First-principles data

Crystal, Space group, System, Theory, Remark, Result
reaction RuCp2* → Ru(cyclo[CCHCHCHCH])(Cp)* + H* on Ru(10-11), -, -, harmonic transition-state theory on optB88-vdW//rev-vdW-DF2, the same calculation in rev-vdW-DF2 missed its lab check on barriers, "decadic logarithm of the forward rate coefficient in s⁻¹ at 200 °C 9.6; decadic logarithm of the forward rate coefficient in s⁻¹ at 300 °C 10.2; decadic logarithm of the forward rate coefficient in s⁻¹ at 400 °C 10.6; log10(k_rev/s⁻¹) at 300 °C, per site at unit coverages -16.1; log10 of the reaction probability per gas-surface collision at 300 °C 0.0"
amorphous In-Ga-Zn-O (In:Ga:Zn = 2:1:2), -, "O atom (bonded to 3 In and 1 Zn; 2.59 Å from the defect) at interstitial H (charge +1; as a hydroxyl; nearest metals Zn at 2.4 Å, In at 2.5 Å, Ga at 2.5 Å, Ga at 2.5 Å and Zn at 2.6 Å)", DFT (r2SCAN), "such values missed their lab check; a learned potential made the glass; the sign means little, as η is near 1", nuclear quadrupole coupling constant C_Q of ¹⁷O -1.81 MHz; η (EFG) 0.95
isolated neutral Mn–Sr diatomic system, -, most stable electronic state found within the spin-unrestricted approach, scalar-relativistic r²SCAN, -, S² expectation value at an internuclear distance of 0.6 Å 0.75; S² expectation value at an internuclear distance of 0.7 Å 0.75; S² expectation value at an internuclear distance of 0.8 Å 0.76; S² expectation value at an internuclear distance of 0.9 Å 0.76; S² expectation value at an internuclear distance of 1 Å 0.75; S² expectation value at an internuclear distance of 1.1 Å 0.75
amorphous phase of Al2O3, -, "reaction Al-O + CH3OH → Al-OCH3 + H-O of one molecule with one Al-O bond, for one 1.73 Å Al–O bond chosen for its low-energy transition state, attacked Al coordinated by 4 O, leaving O by 3 Al, Al–O–Al angles 127° and 134° to that bond", transition-state theory on r²SCAN+rVV10, not checked against measurements; a learned potential made the glass; other bonds change too; the search is unsure in glasses with a metal; the attacked bond doesn't fully break; includes a lasting rearrangement of the glass; no tunnelling or back reaction, "decadic logarithm of the rate in s⁻¹, normalised per bond, with the dissolved molecules in equilibrium with 1 bar of gas at 400 °C -6.0; decadic logarithm of the rate in s⁻¹, normalised per bond, with the dissolved molecules in equilibrium with 1 bar of gas at 900 °C -2.0"
180° domain wall on the (31-40) plane in wurtzite BeO, -, "IDB* structure, kink-kink separation 3.5 cells, kink-mediated wall motion using the existing kinks", HSE06 on r²SCAN+rVV10 geometries, not checked against measurements, "σDW 228.6 mJ/m²; energy barrier for domain-wall motion by one step, per unit area 142.7 mJ/m²"
β-Si3N4(10-10) passivated by 4.5 NH2 and 4.5 NH per nm², -, "etch step (*N)2SiF2 + HF(g) + NH3(g) → (*N)SiF3 + *NH + NH3(g) (HF breaking the Si-N back bond, with NH3 as the proton's relay; once the site has reacted with 1 HF), 1.32 nm² supercell", RPBE//r²SCAN+rVV10, not checked against measurements, "co-adsorption energy of both molecules before reaction (negative if bound) -0.66 eV; overall reaction energy, separated reactants to separated products -0.67 eV; energy of the adsorbed products relative to the separated reactants, before desorption -0.66 eV; E_des(product) 0.00 eV"
dissociation of adsorbed Al(C2H5)3Br into adsorbed Al(C2H5)2Br and C2H5 on the Al-terminated Al3Ti(110) surface, -, -, RPBE//rev-vdW-DF2, "only an estimate, as no saddle converged; a reactant or product has no intact minimum", Ea from the adsorbed reactant 0.33 eV
amorphous In-Ga-Zn-O (In:Ga:Zn = 2:1:3), -, "O atom (bonded to 2 In and 2 Zn; to 1 In and 2 Zn without the defect; 3.07 Å from the defect) at interstitial H (charge -1; as H on metal; nearest metals Zn at 1.6 Å, Zn at 1.7 Å, In at 2.9 Å, In at 3.1 Å and Zn at 3.3 Å)", LAK on r²SCAN geometries, such values missed their lab check; a learned potential made the glass; usually not the lowest form at this charge, nuclear quadrupole coupling constant C_Q of ¹⁷O -2.54 MHz
YSi, No. 63, C dopant on a Si site, DFT (PBEsol), not checked against measurements, ΔEf relative to the most stable C site (Y-rich limit set by E_f = 0 for a native defect) 0.00 eV; ΔEf relative to the most stable C site (Si-rich limit set by E_f = 0 for a native defect) 2.60 eV; ΔEf relative to the most stable C site (midpoint chemical potentials) 0.81 eV
polar orthorhombic (Pca21) HfO2 with Al on 6.25% of the cation sites and compensating vacancies on 1.56% of the O sites, -, "(001) film at +2% biaxial strain, one quasi-random Hf30Al2O63 cell, single domain, axis 1 the long one and 3 along the polarization as counted from fluorite", r²SCAN+rVV10, not checked against measurements, "d33,eff of a clamped film along the film normal -4.84 pm/V"
"capacitor stack at 0 V (film: wurtzite Al0.86Sc0.14N (0001), both electrodes: Ru (0001))", -, "8 cation planes thick, ordered alloy with zigzag chains of the rarer cation, hcp Ru strained to fit the film, abrupt single-domain model, at the interface that the polarization points away from", r²SCAN+rVV10, not checked against measurements, number of contacts per unit area between film Sc and electrode Ru atoms 6.6 per nm²; shortest Sc(film)–Ru(electrode) distance 2.82 angstrom; average length of interfacial contacts between Sc atoms of the film and Ru atoms of the electrode 3.19 angstrom
SiO2 on the polar planes of SiC (4H polytype), -, Si atom (bonded to 1 F at 1.57 Å and 3 O at 1.60 to 1.62 Å; bonded to the added F; 3.7 Å into the amorphous SiO2 from the interface at the Si face (0001) of 4H-SiC) at an O dangling bond (backed by one Si) with F in place of the O (charge 0; 3.3 Å into the amorphous SiO2 from the interface at the Si face (0001) of 4H-SiC) in a stack, r²SCAN ΔSCF on HSE06 geometries, atoms' shifts narrowly missed their lab check; one small model of the interface; the frozen core made Si's shifts 12% too large in test molecules, "EB(Si 2p, with defect) − EB(Si 2p, same atom without defect) 0.73 eV"